Cd2KSbBr8 (P2/m, no. 10) by r2SCAN+rVV10 => Sb 5p PDOS per atom integrated over occupied states 2.1, Br 4p PDOS per atom integrated over occupied states 5.5, normalized first moment of the occupied Br 4p projected density of states about the VBM -1.73 eV